Simulation summary

r2SCAN meta-GGA predicts that the (110) surface of Mg2Ir6B (Fm-3m) has a work function of 4.71 eV.
r2SCAN+U gives rubidium magnesium trichloride (RbMgCl3) (P63/mmc, No. 194) a volume of 26.7 Å³/atom.